{"formula": "SnBiSbSe4", "case": "sheet", "xc": "LDA", "remark": "doubtful", "conduction band minimum below the vacuum level [eV]": 5.16}
{"formula": "Re₂Se₃S", "case": "2D slab, both in-plane lattice constants changed by +1.5%", "xc": "GGA-PBE", "remark": "doubtful", "conduction band minimum below the vacuum level [eV]": 3.99}
{"formula": "HfZrSn₂Se₈", "case": "2D slab", "xc": "WC", "conduction band minimum below the vacuum level [eV]": 5.37}
{"formula": "BiSb₃Te₆", "case": "2D slab", "xc": "HSE06@PBE", "conduction band minimum below the vacuum level [eV]": 4.19}